Calculated properties

Mg on Zn's site in ZnInGaO4 (R3m) (ordered model, neutral, averaged over directions) was studied in HSE06 (partly with r2SCAN force constants) + T-matrix and Boltzmann transport (remark: the same calculation in r2SCAN missed its lab check; the real, disordered material conducts heat much less well), where its kL (300 K, defect conc. 1e17 cm⁻³) equals 25.4 W/(m·K), its lattice component of the thermal conductivity at 300 K with 1 × 10¹⁸ defects per cm³ equals 25.4 W/(m·K), its lattice thermal conductivity (LTC) with 1 × 10^19 defects/cm^3 at T = 300 K equals 25.2 W/(m·K), its lattice thermal conductivity κL (300 K, 1e20 defects/cm³) equals 24.0 W/(m·K) and its lattice thermal conductivity (LTC) with 1 × 10^21 defects/cm^3 at T = 300 K equals 19.0 W/(m·K).

The reaction O-H* + O-SiHCl2* → (O)2SiHCl* + HCl (later ligand exchange; following O-H* + SiHCl3 → O-SiHCl2* + HCl; the grafted Si is bonded to one O of the surface) on OH-terminated amorphous SiO2 (4.1 OH/nm²) (periodic surface cell, 1.45 nm²) was studied in ωB97M-V//r2SCAN+rVV10 with a CCSD(T) cluster correction (remark: r2SCAN+rVV10 missed its lab check on barriers; one patch of a glass that a learned potential made), where its ΔE‡ equals 1.17 eV, its reverse activation energy from the adsorbed products equals 1.28 eV and its overall activation energy, largest rise from any state to a later one, with desorption included equals 1.22 eV.

Within PBEsol, the C54 TiSi2 67° (-1 3 -1)/(-2 0 1) asymmetric GB (lattice parameters ordered a < b < c) (remark: not checked against measurements) is found to have an interfacial energy of the grain boundary of 1.26 J/m^2.

gaseous ReMe4 (name: tetramethylrhenium) was studied in ωB97M-V//ωB97X-D3(BJ), where its Re 5d contribution to the orbital occupied by the extra electron at the optimized anion geometry equals 86 %, its H 1s contribution to the orbital occupied by the extra electron at the optimized anion geometry equals 12 % and its root-mean-square radius of the excess electron's orbital at the optimized anion geometry equals 1.6 angstrom.

Within RPBE//rev-vdW-DF2, adsorbed C6H6 on the (10-15) surface of ruthenium (cell cross-section 1.69 nm^2) (remark: not checked against measurements; at best metastable in rev-vdW-DF2; a forced packing, past saturation) is found to have an average E_ads at 3.5 adsorbates/nm², negative for exothermic adsorption of 0.53 eV.

Within ωB97M-V/SMD//B3LYP-D4, the second intermediate in the aqueous cleavage of the Si-Si bond of SiH2(OH)-Si(SiH3)(GeH3)2 (a cluster model of SiGe) by HF (3 further explicit waters, etchant at 1 mol/L, associative path; at this point: with the bond broken and a new group on the center) is found to have a net atomic charge of the silicon centre from intrinsic atomic orbitals of 1.44 e, a leaving-silicon IAO charge of -0.41 e and a WBI(Si–F, new bond) of 0.61.

S substituting for one Cu atom at a depth of 2.1 Å in Cu(111) was studied in rev-vdW-DF2, where its perpendicular height of sulfur measured from the outermost atoms of the clean surface equals -2.27 angstrom, its off-site relaxation distance of sulfur equals 0.22 angstrom, its distance from the sulfur atom to its nearest copper neighbor equals 2.43 angstrom, its Bader charge of the sulfur atom equals -0.62 e and its Δr_max (host atoms) equals 0.10 angstrom.

Within HSE06 band edges on the r2SCAN+rVV10 line-up, a wurtzite Al0.67Sc0.33N(0001) thin-film capacitor with its top and bottom Pt(111) electrodes shorted together (8 cation planes thick, ordered alloy with zigzag chains of the rarer cation, fcc Pt strained to fit the film, abrupt single-domain model, with Al in place of all the outermost cations at its top interface, polarized away from the top interface) (remark: this method missed its lab check) is found to have a Schottky barrier for electrons ΦBn (P away from the contact) of 2.30 eV, an electron SBH at the interface on the head side of the polarization vector of 2.52 eV, a Φp (P pointing away from the interface) of 1.93 eV and a hole SBH at the interface on the head side of the polarization vector of 1.70 eV.

The reaction Cl* + H* → HCl(g) (recombinative desorption) at neighbouring atoms of two dimers in one row (Si-Cl and Si-H) on otherwise H-covered Si(001)-2×1 at ε∥ = −1.5% (periodic surface cell, 2.29 nm²) was studied in ωB97M-V//r2SCAN+rVV10 (remark: not checked against measurements), where its overall reaction energy, products separated equals 3.54 eV.

The (110) antiphase boundary in cubic As1 In1 (F-43m) (after in-plane rigid-body translation from the ideal structure, free electron concentration 2×10²⁰ cm⁻³) was studied in r²SCAN, where its expansion normal to the fault plane equals 0.04 angstrom.

SiClN(C(CH3)(NCH3))(CH3) adsorbed on the Ni termination of δ-Ni2Si(100) (unit cell with b < a < c) was studied in RPBE//rev-vdW-DF2 (remark: the same calculation in rev-vdW-DF2 missed its lab check), where its formation energy referenced to gas-phase CH4, NH3, SiH4, HCl and H2 equals 3.36 eV.

An H atom (of a hydroxyl; nearest O at 0.982 and 2.13 Å; its O has Zn at 2.12 Å (which has 4 O), In at 2.19 Å (5 O), In at 2.20 Å (6 O)) at interstitial H (charge +1; as a hydroxyl; nearest metals In at 2.5 Å, In at 2.6 Å, Zn at 2.8 Å, In at 3.1 Å and Ga at 3.3 Å) in a-In–Ga–Zn–O with cation ratio In:Ga:Zn = 10:1:1 was studied in LAK on r2SCAN geometries (remark: such values missed their lab check, which had only other elements; a learned potential made the glass), where its nuclear quadrupole coupling constant C_Q of ²H equals 0.248 MHz and its asymmetry ηQ of the quadrupole coupling tensor equals 0.04.